DFT results

At the r²SCAN+rVV10//rev-vdW-DF2 level, CCCCC adsorbed on Co/Si-terminated CoSi(100) (remark: the same calculation in rev-vdW-DF2 missed its lab check; the slab's lower magnetic state isn't used) shows a formation energy relative to CH4(g) and H2(g) of 10.68 eV.
According to RPBE//rev-vdW-DF2, cyclo[C(CH2CH3)CH2CHCHCHCH] adsorbed on Mo(110) (remark: the same calculation in rev-vdW-DF2 missed its lab check) has a formation energy relative to CH4(g) and H2(g) of 8.13 eV.
At the RPBE//rev-vdW-DF2 level, Ni/Si-terminated NiSi(111) with adsorbed CCCCC (remark: the same calculation in rev-vdW-DF2 missed its lab check; the surface itself rearranges) shows a formation energy relative to CH4(g) and H2(g) of 10.86 eV.
According to rev-vdW-DF2, cyclic C(C(CH)(CH3))CHCHC(CH2)CHCH adsorbed on Ru(10-11) (remark: this method missed its lab check) has a formation energy relative to CH4(g) and H2(g) of 6.35 eV.
According to r2SCAN, interstitial F in loosely packed, low-density amorphous InGaZnO4 (5.53 g/cm³) (fluoride site at q = -1, bond lengths F–Zn 2.01 Å and F–In 2.06 Å, EF at the CBM, referenced to ½F2) (remark: a learned potential made the glass; not checked against measurements; one site in one model) has a defect formation energy, q = -1 of -3.79 eV.
According to r²SCAN+rVV10//rev-vdW-DF2, atomic O adsorbed on Si-terminated tetragonal MoSi2(112) precovered with 12.1 O per nm² (1.24 nm² of surface per periodic cell) (remark: the same calculation in rev-vdW-DF2 missed its lab check on clean surfaces; the surface itself rearranges; the layer rearranges into a higher form than its reference, and a lower one may exist; the layer has a lower arrangement that the search missed; may include a further rebuilding of the surface) has a formation energy relative to H2O(g) and H2(g) of -0.99 eV and a coverage-induced change in adsorption energy from the clean surface (positive if weaker) of -0.10 eV.
According to r²SCAN+rVV10//rev-vdW-DF2, the cyclo-C(CH3)CH2CH2CHCH adsorption structure on Ir(111) (remark: the same calculation in rev-vdW-DF2 missed its lab check) has a formation energy relative to CH4(g) and H2(g) of 4.39 eV.
According to HISS, self-localized holes in the peroxide configuration (q = +2) in an amorphous In-Zn-O network with 1 In to every 3 Zn (on atoms within a few Å of an O site at the VBM, initially bonded to Zn (1.93 Å), Zn (2.03 Å) and In (2.09 Å), EF at the CBM, relative to the defect-free film) (remark: a learned potential made the glass; not checked against measurements, and a related check on crystals missed; one site in one model) has a defect formation energy, q = +2 of 2.35 eV.
At the HISS level, a molecule of O2 occupying an interstice in an amorphous oxide of In and Ga in the atomic ratio 3:1 (at a site beside a void where it rests at charge 0 as a triplet O2 molecule, with O bonded to In at 2.57 Å, and O bonded to In at 2.47 Å, Fermi level at the conduction band minimum, against O2 gas) (remark: a learned potential made the glass; not checked against measurements, and a related check on crystals missed; without dispersion; one site in one model) shows a defect formation energy, q = 0 of 1.61 eV, a defect formation energy, q = -1 of 0.31 eV and a defect formation energy, q = -2 of -0.64 eV.
According to rev-vdW-DF2, CHCHCCHCH on Ni-terminated δ-Ni2Si(100), indexed with b < a < c (remark: this method missed its lab check) has a formation energy relative to CH4(g) and H2(g) of 5.63 eV.
According to r²SCAN+rVV10//rev-vdW-DF2, atomic H coadsorbed with 7.9 preadsorbed CO per nm² on Rh(111) (1.01 nm² of surface per periodic cell) (remark: the same calculation in rev-vdW-DF2 missed its lab check on clean surfaces; the slab's lower magnetic state isn't used) has a formation energy referenced to gas-phase H2 of -0.46 eV and a coverage-induced change in adsorption energy from the clean surface (positive if weaker) of 0.17 eV.
According to r²SCAN+rVV10//rev-vdW-DF2, CH2N adsorbed on Si-terminated C49-TiSi2(021) (axes a < c < b) (remark: the same calculation in rev-vdW-DF2 missed its lab check) has a ΔE_form with CH4, NH3 and H2 gases as the energy reference of 0.86 eV.
According to r2SCAN, an O vacancy near the interface of amorphous SiO2 on amorphous InGaZnO4 (1.5 Å into the amorphous SiO2 from interface 2, at a site bonded to 2 Si, Fermi level at the VBM of amorphous InGaZnO4, against O2 molecules) (remark: one site in one model; includes a wider rearrangement of the stack; not converged with the cell's size; not checked against measurements) has a formation energy (q = +2) of -0.97 eV.
According to RPBE//rev-vdW-DF2, CH3N(CH2)CH3 on the (111) surface of nickel (remark: the same calculation in rev-vdW-DF2 missed its lab check) has a ΔE_form with CH4, NH3 and H2 gases as the energy reference of 3.81 eV.
According to RPBE//rev-vdW-DF2, RuF on the Ru/Si-terminated CsCl-type RuSi(110) surface (remark: the same calculation in rev-vdW-DF2 missed its lab check) has a formation energy referenced to solid Ru and gas-phase HF and H2 of 0.85 eV.
According to r²SCAN+rVV10//rev-vdW-DF2, CN adsorbed on Si-terminated TaSi2(10-12) (remark: the same calculation in rev-vdW-DF2 missed its lab check; the surface itself rearranges) has a ΔE_form with CH4, NH3 and H2 gases as the energy reference of 2.18 eV.
At the r²SCAN+rVV10//rev-vdW-DF2 level, Al/Sc-terminated Al3Sc(111) with adsorbed ScBr (remark: the same calculation in rev-vdW-DF2 missed its lab check) shows a formation energy referenced to solid Sc and gas-phase HBr and H2 of -2.56 eV.
According to rev-vdW-DF2, Co(CH3CH(CH2)NC(CH3)NCH(CH3)CH3) bound to the mixed Al–Co termination of CoAl(110) (remark: this method missed its lab check; the program warned about an electronic state) has a ΔE_form (ref. Co(s), CH4(g), NH3(g), H2(g)) of 6.50 eV.
At the HISS level, V_O defect in the interface region of a-HfO2 on a-InGaZnO4 (a-InGaZnO4 side, 2.0 Å from interface 2, local coordination 2 Ga + 1 In + 1 Zn, Fermi level at the valence band maximum of a-InGaZnO4, O2 molecule reference) (remark: one site in one model; a nearby site is lower; a lower state of another sort isn't counted; not converged with the cell's size; a lower structure may be missing; not checked against measurements) shows a formation energy (q = +2) of -2.84 eV.
At the HISS level, amorphous indium gallium zinc oxide (In:Ga:Zn = 4:2:3 in atomic ratio) with interstitial fluorine (fluoride site in the -1 state, F–cation distances 2.14 Å (Zn), 2.26 Å (In), 2.30 Å (In), EF at the CB edge, vs. ½F2) (remark: a learned potential made the glass; not checked against measurements; one site in one model) shows a defect formation energy, q = -1 of -4.04 eV.
At the DD-PBE0 level, interstitial molecular N2 in amorphous In-Ga-Zn-O with In:Ga:Zn of 2:2:1 (void-adjacent site where it sits as molecular N2 in charge state 0, neither N bonded to a metal, EF at the CBM, relative to N2 gas) (remark: a learned potential made the glass; not checked against measurements; without dispersion; one site in one model) shows a defect formation energy, q = 0 of 1.43 eV.
At the PBEsol level, a missing Cu atom in the fcc Cu(100) surface (ideal bulk-truncated surface) (remark: not checked against measurements) shows a formation energy relative to the bulk of 0.63 eV.
According to HSE06, hydrogen interstitial (H_i) in amorphous In2O3 (mean over 20 sites with 2 In around the site, Fermi level at the conduction band minimum, against ½H2) (remark: a learned potential made the glass; not checked against measurements) has a q = -1 formation energy (hydride-only data for q = -1) of 1.52 eV.
According to r²SCAN+rVV10//rev-vdW-DF2, SiH2SiH2 adsorbed on the Si-terminated HfSi(210) surface (b < c < a) (remark: the same calculation in rev-vdW-DF2 missed its lab check) has a formation energy relative to SiH4(g) and H2(g) of -1.81 eV.
According to DD-PBE0, F on O's site in amorphous Ga-Zn oxide (Ga:Zn = 1:2) (at an O site originally bonded to Ga at 1.85 Å, Zn at 1.97 Å, Zn at 2.02 Å, Zn at 2.12 Å, Fermi level at the conduction band minimum, against ½F2 and ½O2) (remark: a learned potential made the glass; not checked against measurements; one site in one model) has a defect formation energy, q = +1 of -0.15 eV and a defect formation energy, q = -1 of -0.74 eV.
According to HISS, an O vacancy near the interface of GeO2 on Ge(001) (1.5 Å into the amorphous GeO2 from interface 1, at a site bonded to 2 Ge, Fermi level at the VBM of Ge, against O2 molecules) (remark: one site in one model; not checked against measurements) has a formation energy (q = 0) of 3.07 eV.
At the r²SCAN+rVV10//rev-vdW-DF2 level, CH2C(CH)CH2 adsorbed on Al-terminated θ-CuAl2(001) (remark: the same calculation in rev-vdW-DF2 missed its lab check; the surface itself rearranges) shows a formation energy relative to CH4(g) and H2(g) of 3.74 eV.
According to rev-vdW-DF2, CHCHNH2 adsorbed on Al/Ni-terminated NiAl(110) (remark: this method missed its lab check) has a ΔE_form with CH4, NH3 and H2 gases as the energy reference of 2.28 eV.
According to HISS, F_O in amorphous In-Ga-Zn-O (In:Ga:Zn = 2:1:3) (on a fourfold O site with Zn (1.98, 2.08 Å) and In (2.17, 2.22 Å) neighbors in the pristine host, Fermi energy at the conduction band edge, with respect to ½F2 and ½O2) (remark: a learned potential made the glass; not checked against measurements; one site in one model) has a defect formation energy, q = +1 of -0.77 eV.
According to r²SCAN+rVV10//rev-vdW-DF2, BBB adsorbed on Al-terminated Al3Ti(110) (remark: the same calculation in rev-vdW-DF2 missed its lab check; the surface itself rearranges) has a formation energy relative to BH3(g) and H2(g) of -1.78 eV.
According to r²SCAN+rVV10//rev-vdW-DF2, Ti(N(CH3)2)(NH) adsorbed on N/Ti-terminated TiN(100) (remark: the same calculation in rev-vdW-DF2 missed its lab check) has a ΔE_form (ref. Ti(s), CH4(g), NH3(g), H2(g)) of 0.37 eV.
At the r2SCAN level, hydrogen interstitial close to the amorphous Al2O3/amorphous InGaZnO4 interface (depth of 0.8 Å in amorphous InGaZnO4 from interface 1, 1 O neighbor(s) in charge state +1, 1 Ga and 1 Zn neighbor(s) in charge state -1, EF = E_VBM of a-InGaZnO4, referenced to molecular H2) (remark: one site in one model; not checked against measurements) shows a formation energy (q = +1) of -2.79 eV and a formation energy (q = -1) of 3.44 eV.